Computed values

compound; symmetry; theory; volume [Å³/atom]
Zr2TaWSi2; Pmn21; DFT-r2SCAN; 17.4